Computed values

amorphous GeSe2, reaction Ge-Se + HCl → Ge-Cl + H-Se of one molecule with one Ge-Se bond, at one 2.35 Å bond picked as typical, with the attacked Ge bonded to 4 Se, and the leaving Se to 2 Ge at an angle of 107° to the bond, at the transition state by r²SCAN+rVV10 (remark: a learned potential made the glass; the highest of 2 saddles) → q<sub>Bader</sub>(attacked Ge) 0.98 e, QTAIM charge of the leaving Se atom -0.18 e, Bader effective charge of the Cl atom originating from the molecule -0.66 e, QTAIM charge of the transferred H atom 0.11 e